Simulation summary

Calculations on InAs (001) with an Y overlayer with r²SCAN with HSE06 band edges (remark: this method failed a lab check: a barrier's change between two contacts on one III–V crystal; this method failed a lab check: a barrier's change between two nitrides or other such compounds on Si or Ge) yield an n-type Schottky barrier of -0.895 eV and a p-type Schottky barrier of 1.14 eV. Calculations on tetragonal BaMoO4 (001) with a 3C-Ag (100) overlayer with r²SCAN+rVV10 with HSE06 band edges (remark: this method failed a lab check: a barrier's change between two metals on one substrate) yield an n-type Schottky barrier of 1.10 eV and a p-type Schottky barrier of 4.42 eV.